DFT results

Task: estimate the DFT-PBE result for the Mn-Rh-Pt compound Mn₂RhPt (space group P4/mmm, no. 123).
Answer: calculated electronic band gap 0.00 eV

Task: estimate the DFT-r2SCAN result for the thallium gold niobium oxide Tl₂AuNbO₄ (space group Amm2, no. 38).
Answer: calculated electronic band gap 2.15 eV